DFT results

Calculations on defect chalcopyrite CdGa2Te4 with HSE06@PBE yield a calculated band gap of 1.76 eV.